Simulation summary

hexagonal Na₂Pt [P6/mmm, hexagonal] by DFT (r2SCAN) => energy of formation -0.2 eV/atom